First-principles data

a-HfO2-coated a-InGa3Zn2O8, Al on Ga's site with added H (charge +1; 1.4 Å into the amorphous InGa3Zn2O8 from the interface; nearest its centre are Al at 1.6 Å, H at 1.6 Å and O at 1.8 Å) in a stack | PBEsol on HSE06 geometries (remark: atoms' shifts narrowly missed their lab check; one small model of the interface) | initial-state contribution to the defect-induced Ga 2p binding-energy shift of an atom 3.8 Å from the defect's center 0.16 eV | initial-state contribution to the defect-induced Hf 4f binding-energy shift of an atom 3.9 Å from the defect's center 0.14 eV | initial-state contribution to the defect-induced O 1s binding-energy shift of an atom 4.0 Å from the defect's center 0.19 eV | initial-state contribution to the defect-induced Zn 2p binding-energy shift of an atom 4.2 Å from the defect's center 0.14 eV | initial-state contribution to the defect-induced O 1s binding-energy shift of an atom 4.2 Å from the defect's center 0.21 eV